Ba2CaMoO6 (C2/m), (010) surface, 5.9 Å film | HLE17 | conduction band minimum below the vacuum level 3.61 eV
Ga6P3As2Sb (Pmm2), neutral Ga vacancy (site 1 of 6), 24-atom cell | DD-PBE0 (remark: doubtful) | total spin moment ms of the cell 0.500 μB | largest on-site spin moment 0.057 μB
La₂AgCu (Pmn2₁), (100) slab, 7.0 Å film | BLYP | WF 2.16 eV
BaAg₄As₂ (P4₂/mnm), Se_As center, 1 in 8 | PET-OMat-S (machine-learned potential) | energy of substitution -0.75 eV
NbW5Mo2 (I4/mmm) | r²SCAN | cell parameter a 6.354 Å | unit-cell parameter c 6.359 Å
TiRuRhZn (F-43m), (110) slab, 8.5 Å film | PET-OMat-S (machine-learned potential) | surface energy 1.92 J m-2
K₂MgCoH₆ (P-3m1), (11-20) slab, 8.6 Å film | LDA | WF 2.65 eV
chalcopyrite copper aluminum sulfide, Ti_Al center, 1 in 8 | PBEsol | total spin moment ms of the cell 1 μB | largest on-site spin moment 0.753 μB